{"formula": "(100) YRh₂B₂C surface", "sg": "I4/mmm", "case": "t_film = 9.4 Å", "xc": "TM", "density of states within about 0.2 eV of the Fermi level [states/eV per atom]": 0.305}
{"formula": "(100) RuIn₃ surface", "sg": "Pnma", "case": "t_film = 3.6 Å", "xc": "HSE06", "remark": "doubtful", "density of states within about 0.2 eV of the Fermi level [states/eV per atom]": 0.312}
{"formula": "(110) ordered Ta₂W₀.₅Mo₀.₅ surface", "sg": "P4/mmm", "case": "t_film = 9.1 Å", "xc": "N12", "density of states within about 0.2 eV of the Fermi level [states/eV per atom]": 0.904}
{"formula": "(112̄0) Co₂PtTe₆ surface", "sg": "P3̄1m", "case": "t_film = 6.7 Å", "xc": "r2SCAN", "remark": "doubtful", "density of states within about 0.2 eV of the Fermi level [states/eV per atom]": 0.761}
{"formula": "LaNiSi₂", "sg": "R3̄m", "xc": "PBEsol", "density of states within about 0.2 eV of the Fermi level [states/eV per atom]": 0.403, "mean Fermi velocity [10⁵ m/s]": 5.281}
{"formula": "Ba2PtSi", "sg": "Amm2", "case": "(010) surface, 5.0 Å film", "xc": "r2SCAN", "density of states within about 0.2 eV of the Fermi level [states/eV per atom]": 0.686}
{"formula": "(101) Sr₃Mg₂ surface", "sg": "P4/mmm", "case": "t_film = 12.3 Å", "xc": "HSE06", "remark": "doubtful", "density of states within about 0.2 eV of the Fermi level [states/eV per atom]": 0.771}
{"formula": "(010) UCuO₄ surface", "sg": "P2₁/c", "case": "t_film = 9.9 Å", "xc": "r2SCAN", "density of states within about 0.2 eV of the Fermi level [states/eV per atom]": 0.615}
{"formula": "(101̄0) Au₅Ag surface", "sg": "P6̄2m", "case": "t_film = 8.6 Å", "xc": "HSE06", "density of states within about 0.2 eV of the Fermi level [states/eV per atom]": 0.212}
{"formula": "MnCu₂In", "sg": "Fm3̄m", "xc": "r2SCAN", "density of states within about 0.2 eV of the Fermi level [states/eV per atom]": 0.331, "mean Fermi velocity [10⁵ m/s]": 8.347, "spin polarisation near the Fermi level [%]": -20.79, "largest spin moment on one atom [μB]": 4.064}
{"formula": "TiAg2Cu3Al4", "sg": "Cm", "xc": "optPBE-vdW", "density of states within about 0.2 eV of the Fermi level [states/eV per atom]": 0.540}
{"formula": "(010) RhBi₂ surface", "sg": "P2₁/c", "case": "t_film = 3.4 Å", "xc": "WC", "density of states within about 0.2 eV of the Fermi level [states/eV per atom]": 0.891}